Simulation summary

1. MgO (Fm-3m), C on O's site, charge -2, atom: Mg with 1 C at 2.05 Å and 5 O at 2.16 to 2.19 Å, 2.1 Å from the defect: HSE06 ΔSCF on r2SCAN geometries (remark: such values missed their lab check, which had only other elements; the frozen core may make Mg's shifts 10 to 20% too large) Mg 2p core-level shift (CLS) referenced to the ideal bulk crystal -2.09 eV